DFT results

formula, system, theory, remark, result
single F atom inserted into amorphous W36Si14N50, "in one cell, at the highest saddle of the easiest endless path, with nearby atoms Si 1.92, W 2.13, N 2.16 Å away, without zero-point energy", RPBE on rescaled r²SCAN geometries, "not checked against measurements; a cell of the glass isn't fully settled; the settled glass's own saddles weren't calculated, which makes the barrier unsure; for H in metallic glasses such barriers are mostly above the measured ones; a learned potential made the glass", "permeation activation energy (per atom, referenced to gas-phase F2) -0.56 eV; diffusion barrier 2.73 eV"
single He atom inserted into amorphous WN, "single cell, highest saddle of the easiest percolating path, neighbours W 1.76, N 1.79, N 2.05 Å, no ZPE", r²SCAN, not checked against measurements; for H in metallic glasses such barriers are mostly above the measured ones; a learned potential made the glass, activation energy of permeability per atom relative to He gas 4.10 eV; diffusion barrier 3.24 eV
single N atom inserted into amorphous W64B20N16, "ensemble average over cells, no zero-point contribution", r²SCAN, "not checked against measurements; a cell of the glass isn't fully settled; the settled glass's own saddles weren't calculated, which makes the barrier unsure; exchange with the host's own atoms wasn't searched, and may be easier; for H in metallic glasses such barriers are mostly above the measured ones; a learned potential made the glass", "permeation activation energy (per atom, referenced to gas-phase N2) 1.32 eV"
single N atom inserted into amorphous TaC, "single cell, highest saddle point on the lowest-barrier percolation path, Ta neighbors at 1.91, 1.98 and 2.00 Å, no ZPE correction", PBEsol on rescaled r²SCAN geometries, "not checked against measurements; a cell of the glass isn't fully settled; the settled glass's own saddles weren't calculated, which makes the barrier unsure; the chain of hops may not join up in DFT; for H in metallic glasses such barriers are mostly above the measured ones; a learned potential made the glass", "permeation activation energy (per atom, referenced to gas-phase N2) 1.95 eV"
single H atom inserted into amorphous Ta50Si20N30, "in one cell, at the highest saddle of the easiest endless path, with nearby atoms Si 1.74, Ta 1.89, Si 2.03 Å away, without zero-point energy", RPBE on rescaled r²SCAN geometries, not checked against measurements; for H in metallic glasses such barriers are mostly above the measured ones; a learned potential made the glass, "permeation activation energy (per atom, referenced to gas-phase H2) 0.98 eV; diffusion barrier 1.06 eV"
an extra F atom in amorphous TaC, "in one cell, at the highest saddle of the easiest endless path, with nearby atoms Ta 2.13, Ta 2.16, C 2.27, Ta 2.27, C 2.32, Ta 2.34, Ta 2.67 Å away, without zero-point energy", r²SCAN, not checked against measurements; for H in metallic glasses such barriers are mostly above the measured ones; a learned potential made the glass, "permeation activation energy (per atom, referenced to gas-phase F2) -0.95 eV"
single C atom inserted into amorphous Ti47N33O20, "in one cell, at the highest saddle of the easiest endless path, with nearby atoms N 1.83, Ti 1.95, Ti 1.96, Ti 2.11, Ti 2.13 Å away, without zero-point energy", PBEsol on rescaled r²SCAN geometries, not checked against measurements; an unconverged hop may be higher; the chain of hops may not join up in DFT; for H in metallic glasses such barriers are mostly above the measured ones; a learned potential made the glass, permeation barrier per C atom with respect to diamond 3.43 eV